When 4L MoS₂ (AbA/CaC/AbA/BaB) (sites lettered from the bottom, anions in capitals) is calculated with HSE06 on r2SCAN+rVV10 geometries (remark: not checked against measurements), the CBM weight on layer 1 from the bottom is 0.00 %, the CBM weight on layer 2 from the bottom is 100 %, the CBM weight on layer 3 from the bottom is 0.00 % and the CBM weight on layer 4 from the bottom is 0.00 %.
We ran HSE06 hybrid DFT on O vacancy with 2 added H atoms near the amorphous Al₂O₃/amorphous InGaZn₄O₇ interface (2.2 Å into the amorphous InGaZn4O7 from interface 1) (remark: one site in one model; a metastable level; the glass itself may hold the carrier; this method missed its lab check) and found that its +1/0 CTL referenced to the VBM of amorphous InGaZn₄O₇ is 0.72 eV.
When an interstitial O2 molecule in amorphous In-Ga-Zn oxide (In:Ga:Zn = 2:3:1) (mean over sites beside voids) is calculated with r2SCAN meta-GGA (remark: a learned potential made the glass; not checked against measurements, and a related check on crystals missed), the (0/-2) CTL below the CBM is 0.46 eV, the (0/-1) CTL below the CBM is 0.38 eV and the (-1/-2) CTL below the CBM is 0.52 eV.
We ran DFT (PBEsol) on the band of the N-H stretch of NH bonded to Hf and Si (one mode per cell) at the reacting site after the step N-H* + HfCl4 → N-HfCl3* + HCl on (2×1)-reconstructed Si(100) surface with each dimer capped by one NH₂ and one H and all NH₂ on the same side of the row (1.2 nm² cell) (remark: the product may have lower forms) and found that its wave number (harmonic) is 3315 1/cm.
When Ga(CH3)3 on bare Ru(0001) (coverage 0.99 per nm², reacted: split into GaCH3 (on Ru) and 2 × CH3 (on Ru), 2 Ga-C bonds opened) is calculated with rev-vdW-DF2 (remark: the same calculation in r2SCAN+rVV10 missed its lab check; other products may be lower), the reactive adsorption energy from the gas (negative if exothermic) is -3.29 eV.
We ran optB88-vdW//rev-vdW-DF2 on Ti(cyclo[CCHCHCHCHCH])* dissociation on N/Ti-terminated TiN(100) (yielding Ti* + cyclo[CCHCHCHCHCH]*) (remark: the same calculation in rev-vdW-DF2 missed its lab check; no saddle was found on the path; the top lies below the separated reactants or products) and found that its forward barrier on the proposed reaction coordinate, measured from the adsorbed reactant is 1.60 eV.
We ran r2SCAN-D4/SMD//B3LYP-D4 with 12 explicit outer waters on the aqueous half-reaction [Cu(NH3)4(H2O)]²⁺ + e⁻ ⇌ [Cu(NH3)4]⁺ + H2O (remark: the method's mean absolute error on like measurements is 0.30 V) and found that its standard reduction potential E° versus the standard hydrogen electrode is -0.30 V.
When the etch step (*O)2Si(OH)2 + HF(g) → (*O)SiF(OH)2 + *OH (HF breaking the Si-O back bond; once the site has reacted with 1 H2O) on α-cristobalite SiO₂(101) surface with 4.9 single silanols/nm² (1.63 nm² cell) is calculated with r2SCAN+rVV10 (remark: charges from the smooth valence density), the Bader effective charge of the reacting Si atom at the reaction's saddle point is 3.24 e, the Bader effective charge of the reacting O atom at the reaction's saddle point is -1.56 e, the Bader effective charge of the reacting F atom at the reaction's saddle point is -0.80 e and the Bader effective charge of the reacting H atom at the reaction's saddle point is 0.69 e.
When the gas-phase reaction InMe2(O2CH) → InMe2 + O2CH is calculated with a collision-limit estimate on ωB97M-V//PBE0-D3(BJ) (remark: not checked against measurements), the log10(k∞,max/s⁻¹) at 200 °C is -31.3, the log10(k∞,max/s⁻¹) at 300 °C is -22.5 and the log10(k∞,max/s⁻¹) at 400 °C is -16.2.
When an O atom (neighbours Zn at 1.93 Å (which has 3 O), Zn at 2.00 Å (4 O), Zn at 2.01 Å (4 O), Zn at 2.01 Å (4 O); 2.21 Å from the defect) at an O vacancy (charge +1; the missing O was bonded to 1 In and 3 Zn; nearest metals In at 1.6 Å, Zn at 2.0 Å, Zn at 2.2 Å, Zn at 2.6 Å and Zn at 3.0 Å) in amorphous multicomponent oxide with In, Ga and Zn cations in a mole ratio of 5:1:6 is calculated with r2SCAN meta-GGA (remark: a learned potential made the glass; this form is never the stable one in HSE06), the s-orbital spin population in the atom's PAW sphere is 0.007 electrons and the p contribution to the atom's net spin in its projector augmented-wave (PAW) sphere is 0.054 electrons.
When gas-phase TaHF₂ fragmenting into TaHF and atomic fluorine is calculated with r2SCAN-D4//ωB97X-D3(BJ) (remark: not checked against measurements; a ground state's spin is unsure), the energy required to break the bond at T = 0 K is 6.99 eV.
We ran rev-vdW-DF2 on the reaction AlH(CH₃)₂I* + TiI₃* → Al(CH₃)₂I* + TiHI₃* on the Al-terminated Al₃Ti(110) surface (remark: the saddle is only one stage's, and another may be higher; the barrier may be far too high, as the path may not begin at the reactant's lowest pose; DFT didn't follow the whole path) and found that its aluminum-hydrogen distance in the activated complex (bond being broken) is 1.72 Å, its H···Ti distance in the TS geometry (bond making) is 3.75 Å, its modulus of the imaginary harmonic frequency of the transition structure on a rigid slab is 21 1/cm, its net Bader charge on the adsorbate in the activated complex is -1.58 e and its E_ZPE(TS) − E_ZPE(IS) is 0.02 eV.